Simulation summary

Formula  Case  Method  Remark  Result
clean Ru(0001)  reaction Al(iBu)3 → AlC4H9* + C4H9* + C4H9* (in which further bonds part too; Al(iBu)3 = triisobutylaluminium), 1.57 nm² of surface per supercell  r2SCAN+rVV10  not checked against measurements; other bonds change too  ΔE_r for forming the adsorbed products from the non-interacting reactants, with the surface annealed -4.05 eV
reaction Mo((CH3)3CN)2(N(CH3)2)* → Mo((CH3)3CN)(N(CH3)2)* + (CH3)3CN* on Mo(110)  -  RPBE//rev-vdW-DF2  this method puts whole depositions too far uphill  reaction energy for separately adsorbed reactants and products -1.37 eV